Formula & Space group & Method & Remark & Maximum zone-center phonon frequency (no LO-TO splitting) [cm^-1] \\
\hline
Ba$_2$Ti$_3$Se$_8$ (barium titanium selenide) & C2/m & MACE-MPA-0 (machine-learned potential) & without LO-TO splitting & 231 \\
RuRh2Co & P4/mmm & MACE-MPA-0 (machine-learned potential) & without LO-TO splitting & 227 \\
Ni3AgSn2Bi & Cm & DFT-PBEsol & without LO-TO splitting & 246 \\
Sc-Pt-Zn compound ScPt$_2$Zn & I$\bar{4}$m2 & SevenNet-0 (machine-learned potential) & without LO-TO splitting & 178 \\
Cu11Al & P-62m & EAM (force field) & without LO-TO splitting & 285 \\
Ni$_2$CuGe$_4$ (nickel copper germanide) & R$\bar{3}$m & SevenNet-0 (machine-learned potential) & without LO-TO splitting & 246 \\
ScPdP (scandium palladium phosphide) & Pnma & MACE-MPA-0 (machine-learned potential) & without LO-TO splitting & 296 \\
MoSi3C4 & Cm & DFT-PBEsol & without LO-TO splitting & 788 \\